- YAg₄Ga (space group #216): HSE06 (remark: doubtful: it includes the strain energy of another functional's geometry) formation enthalpy -0.18 eV per atom
- Ti₃Sn (space group #63): HSE06 formation enthalpy -0.32 eV per atom
- ordered Ga₀.₅Al₀.₅Sb (space group #25): r²SCAN formation enthalpy -0.24 eV per atom
- KNaSbH (space group P3m1): RPA@r²SCAN formation enthalpy -0.35 eV per atom
- KMgCuSe2 (space group P2/c): rev-vdW-DF2 (remark: doubtful: it includes the strain energy of another functional's geometry) formation enthalpy -0.93 eV per atom
- Rb₂TeBr₄I₂ (space group #87): SOGGA11 formation enthalpy -0.91 eV per atom
- KHg₂BSe₂S₂ (space group #31): SevenNet-l3i5 (machine-learned potential) formation enthalpy -0.41 eV per atom
- Hf₂N₂Se (space group #164): PET-OMat-S (machine-learned potential) formation enthalpy -1.71 eV per atom
- Mg₃Hf₃NiPd₅ (space group #35): SevenNet-l3i5 (machine-learned potential) formation enthalpy -0.66 eV per atom
- Mo3In (space group P4/mmm): vdW-DF3-opt1 formation enthalpy 0.27 eV per atom
- Pb5CdS6 (space group C2/m): HSE06 formation enthalpy -0.57 eV per atom
- WHfVO6 (space group P312): LDA (remark: not the ground state) formation enthalpy -2.89 eV per atom